Within r2SCAN ΔSCF, the hydrogen–chlorine complex (H_i–Cl_S) in 2H-tungsten disulphide [P6_3/mmc] (2H polytype, at the measured lattice, charge 0, atom: S with 3 W at 2.38 to 2.41 Å, 3.7 Å from the defect) (remark: such values missed their lab check, which had only other elements) is found to have a change in sulfur 2p binding energy from its perfect-crystal value of -0.17 eV, an initial-state contribution to the S 2p core-level shift relative to the perfect crystal of -0.15 eV and a screening contribution to the S 2p binding-energy shift with respect to the pristine crystal of -0.02 eV.

A sulfur atom occupying a silicon lattice site (S_Si) in 4H-silicon carbide (4H polytype, charge -2, on the Si site with 4 C at 1.88 to 1.89 Å, atom: S with 3 C at 1.86 to 2.33 Å, part of the defect) was studied in HSE06 ΔSCF on r2SCAN geometries (remark: such values missed their lab check, which had only other elements), where its S 2p core-level shift with respect to S_C in the +2 charge state equals -3.03 eV.

Within PBEsol ΔSCF on r2SCAN geometries, C on S's site next to C on S's site in 2H-MoS2 [P63/mmc] (2H polytype, at the measured lattice, charge 0, atom: S with 3 Mo at 2.40 to 2.41 Å, 3.2 Å from the defect) (remark: such values missed their lab check, which had only other elements) is found to have a change in sulfur 2p binding energy from its perfect-crystal value of -0.21 eV.